Computed values

Calculations on Ag3PdAl3 (I4mm) with r²SCAN+D3(BJ) yield a volume of 15.5 Å³ per atom.
With HSE06 hybrid DFT, we obtain for PbMgSnTe₃ (Imm2) an energy of formation of -0.54 eV per atom.